According to r2SCAN + Landauer transport, Si at the (10-13)[1-210] symmetric tilt boundary in hexagonal close-packed Ru (substituted for Ru, areal solute concentration 2.25 atoms/nm²) (remark: this method missed its lab check on pure metals' clean boundaries; may not be converged) has a ΔRA relative to the clean boundary of 0.149 fΩ m², a specific resistance of 0.467 fΩ m², a mean electron reflection probability of 45.1 % and a Landauer conductance divided by cross-sectional area of 0.9649 ×10¹⁵ S/m².